{"formula": "NbS6TiV", "sg": "Cm, #8", "xc": "rev-vdW-DF2", "min. Ti–1NN distance [Å]": 2.410, "d_max from Ti to its first coordination shell [Å]": 2.484}
{"formula": "MoSi4Ti3", "sg": "Pm, #6", "xc": "r²SCAN", "min. Ti–1NN distance [Å]": 2.537, "d_max from Ti to its first coordination shell [Å]": 2.749}
{"formula": "CoNi3Si4Ti4", "sg": "Pm, #6", "xc": "r²SCAN", "min. Ti–1NN distance [Å]": 2.565, "d_max from Ti to its first coordination shell [Å]": 2.901}
{"formula": "Mn2S6Ti", "sg": "C2/m, #12", "xc": "rev-vdW-DF2", "min. Ti–1NN distance [Å]": 2.410, "d_max from Ti to its first coordination shell [Å]": 2.410}